Within Tersoff (force field), ordered Si0.5Ge0.5 (I-4m2) (superlattice, 3/3 stacking) is found to have a polycrystalline shear modulus in the Voigt-Reuss-Hill approximation of 55.49 GPa and an E_Hill of 137.1 GPa.

Within PET-OMAD-S (machine-learned potential), CaIr4Zr (F-43m) (superlattice, 1/1 stacking) is found to have a polycrystalline shear modulus in the Voigt-Reuss-Hill approximation of 88.35 GPa, an E_Hill of 234.4 GPa, a max. Γ phonon freq. (computed cell) of 247.6 1/cm, a Voigt-Reuss-Hill Poisson ratio ν_VRH of 0.326, a polycrystalline longitudinal sound velocity of 4.816 km s⁻¹ and a S-wave velocity of the polycrystalline material of 2.445 km s⁻¹.

Within PET-MAD-S 1.6 (machine-learned potential), Cd2PdZn (Pmm2) is found to have a polycrystalline shear modulus in the Voigt-Reuss-Hill approximation of 23.38 GPa, an E_Hill of 64.48 GPa and a max. Γ phonon freq. (computed cell) of 183.1 1/cm.

Within CHGNet 0.3.0 (machine-learned potential), C2FeMnO6 (R32) (superlattice, 2/2 stacking) (remark: not the ground state) is found to have a polycrystalline shear modulus in the Voigt-Reuss-Hill approximation of 21.85 GPa, an E_Hill of 59.53 GPa, a Voigt-Reuss-Hill Poisson ratio ν_VRH of 0.362, a polycrystalline longitudinal sound velocity of 5.263 km s⁻¹, a S-wave velocity of the polycrystalline material of 2.447 km s⁻¹ and a θD from elastic constants of 374.7 K.

S2SeTeZn4 (I-42m) was studied in PET-OMAD-S (machine-learned potential), where its polycrystalline shear modulus in the Voigt-Reuss-Hill approximation equals 29.13 GPa, its E_Hill equals 75.83 GPa, its elastic tensor component C11 equals 88.55 GPa, its elastic tensor component C12 equals 53.82 GPa, its elastic tensor component C13 equals 50.38 GPa and its elastic tensor component C33 equals 87.88 GPa.

Within DFT-PBEsol, Pb2Sn2TeSSe2 (P4/mmm) (1 + 1 superlattice) is found to have a polycrystalline shear modulus in the Voigt-Reuss-Hill approximation of 27.75 GPa, an E_Hill of 70.88 GPa, an elastic tensor component C11 of 88.48 GPa, an elastic tensor component C12 of 61.41 GPa, an elastic tensor component C13 of 10.95 GPa and an elastic tensor component C33 of 133.3 GPa.

Within PET-OMat-S (machine-learned potential), AlIn2N4Sc (P2/c) (superlattice, 2/2 stacking) is found to have a polycrystalline shear modulus in the Voigt-Reuss-Hill approximation of 102.8 GPa and an E_Hill of 259.1 GPa.

Within SevenNet-l3i5 (machine-learned potential), CrNi2Sb2Ti (R3m) is found to have a polycrystalline shear modulus in the Voigt-Reuss-Hill approximation of 46.67 GPa, an E_Hill of 124.6 GPa, an elastic tensor component C11 of 184.7 GPa, an elastic tensor component C12 of 93.62 GPa, an elastic tensor component C13 of 98.91 GPa and an elastic tensor component C33 of 180.4 GPa.

Within PET-OMat-S (machine-learned potential), B2FePt (Pmc21) is found to have a polycrystalline shear modulus in the Voigt-Reuss-Hill approximation of 61.16 GPa, an E_Hill of 167.2 GPa, a max. Γ phonon freq. (computed cell) of 653.7 1/cm, a Voigt-Reuss-Hill Poisson ratio ν_VRH of 0.367, a polycrystalline longitudinal sound velocity of 4.930 km s⁻¹ and a S-wave velocity of the polycrystalline material of 2.260 km s⁻¹.

Within SevenNet-0+D3(BJ) (machine-learned potential), CaCdCl4 (C2/m) is found to have a polycrystalline shear modulus in the Voigt-Reuss-Hill approximation of 10.40 GPa, an E_Hill of 26.79 GPa and a max. Γ phonon freq. (computed cell) of 241.0 1/cm.

Within PET-OMAD-S (machine-learned potential), AgAlSSe (P-4) (superlattice, 2/2 stacking) is found to have a polycrystalline shear modulus in the Voigt-Reuss-Hill approximation of 17.98 GPa and an E_Hill of 49.31 GPa.

CdHg2S4Zn (P3m1) (superlattice, 1/1 stacking) was studied in Stillinger-Weber (force field), where its polycrystalline shear modulus in the Voigt-Reuss-Hill approximation equals 30.90 GPa, its E_Hill equals 81.67 GPa, its elastic tensor component C11 equals 120.7 GPa, its elastic tensor component C12 equals 54.95 GPa, its elastic tensor component C13 equals 52.29 GPa and its elastic tensor component C33 equals 126.0 GPa.

Within BLYP, AgCl2Na (P4/mmm) (superlattice, 1/1 stacking) is found to have a polycrystalline shear modulus in the Voigt-Reuss-Hill approximation of 10.30 GPa, an E_Hill of 27.63 GPa, a Voigt-Reuss-Hill Poisson ratio ν_VRH of 0.341, a polycrystalline longitudinal sound velocity of 3.480 km s⁻¹, a S-wave velocity of the polycrystalline material of 1.708 km s⁻¹ and a θD from elastic constants of 198.8 K.

CdHg4S2Te4Zn (P3m1) (superlattice, 1/1 stacking) was studied in Stillinger-Weber (force field), where its polycrystalline shear modulus in the Voigt-Reuss-Hill approximation equals 16.28 GPa, its E_Hill equals 43.79 GPa, its elastic tensor component C11 equals 63.92 GPa, its elastic tensor component C12 equals 34.42 GPa, its elastic tensor component C13 equals 36.57 GPa and its elastic tensor component C33 equals 85.42 GPa.

AlAs2GaIn2Sb2 (Pmm2) (superlattice, 2/2 stacking) was studied in PET-MAD-S 1.6 (machine-learned potential), where its polycrystalline shear modulus in the Voigt-Reuss-Hill approximation equals 26.42 GPa, its E_Hill equals 67.85 GPa, its max. Γ phonon freq. (computed cell) equals 333.7 1/cm, its Voigt-Reuss-Hill Poisson ratio ν_VRH equals 0.284, its empirically predicted hardness HV equals 3.989 GPa and its polycrystalline longitudinal sound velocity equals 4.099 km s⁻¹.

Within PET-OMAD-S (machine-learned potential), Al2Ga2NP3 (Amm2) (superlattice, 1/1 stacking) is found to have a polycrystalline shear modulus in the Voigt-Reuss-Hill approximation of 50.70 GPa, an E_Hill of 128.6 GPa and a max. Γ phonon freq. (computed cell) of 597.2 1/cm.

Within PET-OMAD-S (machine-learned potential), ordered InP0.5As0.5 (P-4m2) is found to have a polycrystalline shear modulus in the Voigt-Reuss-Hill approximation of 28.07 GPa, an E_Hill of 72.69 GPa, an elastic tensor component C11 of 103.4 GPa, an elastic tensor component C12 of 26.91 GPa, an elastic tensor component C13 of 46.72 GPa and an elastic tensor component C33 of 83.55 GPa.

CrFeTe2 (Pmma) (superlattice, 1/1 stacking) was studied in SevenNet-l3i5 (machine-learned potential) (remark: not the ground state), where its polycrystalline shear modulus in the Voigt-Reuss-Hill approximation equals 33.84 GPa, its E_Hill equals 82.97 GPa, its Voigt-Reuss-Hill Poisson ratio ν_VRH equals 0.226, its polycrystalline longitudinal sound velocity equals 3.594 km s⁻¹, its S-wave velocity of the polycrystalline material equals 2.138 km s⁻¹ and its θD from elastic constants equals 258.1 K.

BaAgBi (P63/mmc) was studied in DFT (r2SCAN), where its polycrystalline shear modulus in the Voigt-Reuss-Hill approximation equals 24.30 GPa, its E_Hill equals 60.13 GPa, its elastic tensor component C11 equals 88.69 GPa, its elastic tensor component C12 equals 31.63 GPa, its elastic tensor component C13 equals 18.85 GPa and its elastic tensor component C33 equals 47.57 GPa.

Within PET-OMat-S (machine-learned potential), AgAuNi2Pd2Sn2 (P3m1) (1 + 1 superlattice) is found to have a polycrystalline shear modulus in the Voigt-Reuss-Hill approximation of 15.55 GPa, an E_Hill of 43.96 GPa, an elastic tensor component C11 of 96.66 GPa, an elastic tensor component C12 of 79.24 GPa, an elastic tensor component C13 of 64.79 GPa and an elastic tensor component C33 of 158.3 GPa.

Within DFT-PBEsol, ordered AlSb0.5As0.5 (P-4m2) (superlattice, 2/2 stacking) is found to have a polycrystalline shear modulus in the Voigt-Reuss-Hill approximation of 32.85 GPa and an E_Hill of 83.74 GPa.

Within CHGNet 0.3.0 (machine-learned potential), O4TaV (I-4m2) is found to have a polycrystalline shear modulus in the Voigt-Reuss-Hill approximation of 37.69 GPa, an E_Hill of 103.8 GPa, an elastic tensor component C11 of 297.1 GPa, an elastic tensor component C12 of 132.9 GPa, an elastic tensor component C13 of 91.49 GPa and an elastic tensor component C33 of 143.8 GPa.

Ge2PdPt3Si2 (P1) (superlattice, 2/2 stacking) was studied in PET-OMat-S (machine-learned potential), where its polycrystalline shear modulus in the Voigt-Reuss-Hill approximation equals 50.81 GPa and its E_Hill equals 136.6 GPa.

Within rSCAN, GeSi2 (I41/amd) is found to have a polycrystalline shear modulus in the Voigt-Reuss-Hill approximation of 65.69 GPa, an E_Hill of 158.3 GPa, an elastic tensor component C11 of 186.0 GPa, an elastic tensor component C12 of 26.81 GPa, an elastic tensor component C13 of 56.06 GPa and an elastic tensor component C33 of 154.8 GPa.

HfN4Pb2Ti (Pmc21) (superlattice, 2/2 stacking) was studied in PET-OMat-S (machine-learned potential), where its polycrystalline shear modulus in the Voigt-Reuss-Hill approximation equals 33.21 GPa, its E_Hill equals 87.01 GPa, its Voigt-Reuss-Hill Poisson ratio ν_VRH equals 0.310, its polycrystalline longitudinal sound velocity equals 3.799 km s⁻¹, its S-wave velocity of the polycrystalline material equals 1.993 km s⁻¹ and its θD from elastic constants equals 256.6 K.

Hg2SSeTe2Zn2 (P3m1) (superlattice, 1/1 stacking) was studied in Stillinger-Weber (force field), where its polycrystalline shear modulus in the Voigt-Reuss-Hill approximation equals 21.81 GPa, its E_Hill equals 58.13 GPa, its elastic tensor component C11 equals 85.56 GPa, its elastic tensor component C12 equals 44.03 GPa, its elastic tensor component C13 equals 41.46 GPa and its elastic tensor component C33 equals 96.88 GPa.

Mg3O2S (P-3m1) was studied in SevenNet-l3i5 (machine-learned potential), where its polycrystalline shear modulus in the Voigt-Reuss-Hill approximation equals 55.76 GPa, its E_Hill equals 145.1 GPa, its elastic tensor component C11 equals 208.4 GPa, its elastic tensor component C12 equals 106.7 GPa, its elastic tensor component C13 equals 61.28 GPa and its elastic tensor component C33 equals 218.6 GPa.

Within SevenNet-0 (machine-learned potential), HfTiTa2N4 (P2/m) is found to have a polycrystalline shear modulus in the Voigt-Reuss-Hill approximation of 85.45 GPa, an E_Hill of 234.3 GPa, a max. Γ phonon freq. (computed cell) of 525.2 1/cm, a Voigt-Reuss-Hill Poisson ratio ν_VRH of 0.371, a polycrystalline longitudinal sound velocity of 5.779 km s⁻¹ and a S-wave velocity of the polycrystalline material of 2.616 km s⁻¹.

PdPtSi2 (Pmc21) was studied in MACE-MPA-0 (machine-learned potential), where its polycrystalline shear modulus in the Voigt-Reuss-Hill approximation equals 62.73 GPa, its E_Hill equals 167.2 GPa and its max. Γ phonon freq. (computed cell) equals 347.8 1/cm.

Within PET-OMAD-S (machine-learned potential), NbPdSi3Ti2V (Pmm2) (superlattice, 1/1 stacking) (remark: doubtful: it relaxed to a cell whose proportions differ from the given one's by over 8%) is found to have a polycrystalline shear modulus in the Voigt-Reuss-Hill approximation of 58.89 GPa, an E_Hill of 157.8 GPa, a max. Γ phonon freq. (computed cell) of 385.6 1/cm, a Voigt-Reuss-Hill Poisson ratio ν_VRH of 0.339, a polycrystalline longitudinal sound velocity of 6.188 km s⁻¹ and a S-wave velocity of the polycrystalline material of 3.052 km s⁻¹.

FGeSiY3 (Pmm2) (superlattice, 1/1 stacking) was studied in PET-MAD-S 1.6 (machine-learned potential) (remark: doubtful: it relaxed to a cell whose proportions differ from the given one's by over 8%), where its polycrystalline shear modulus in the Voigt-Reuss-Hill approximation equals 15.03 GPa, its E_Hill equals 42.06 GPa and its max. Γ phonon freq. (computed cell) equals 326.8 1/cm.

Within MACE-MPA-0 (machine-learned potential), MoRu2Co (P-6m2) is found to have a polycrystalline shear modulus in the Voigt-Reuss-Hill approximation of 106.2 GPa, an E_Hill of 283.6 GPa, an elastic tensor component C11 of 427.4 GPa, an elastic tensor component C12 of 216.0 GPa, an elastic tensor component C13 of 199.5 GPa and an elastic tensor component C33 of 495.2 GPa.